- AuGaSe₂ [P1], cell parameters taken from AuGaTe₂: HSE06+D3(BJ) minimum optical phonon frequency ω_min at the Γ point (imaginary modes negative) 49.53 cm-1
- ZrRhNiCu [Pmmm], uniaxially strained by +1.5% along [001]: HSE06 hybrid DFT minimum optical phonon frequency ω_min at the Γ point (imaginary modes negative) 141.4 cm-1
- ordered PbSe₀.₅Te₀.₅ [P4/nmm], (001) plane strained biaxially by +2.4%: PET-OMat-S (machine-learned potential) minimum optical phonon frequency ω_min at the Γ point (imaginary modes negative) -58.62 cm-1
- PtHgF₆ [R3̄]: PET-OMat-S (machine-learned potential) minimum optical phonon frequency ω_min at the Γ point (imaginary modes negative) 96.26 cm-1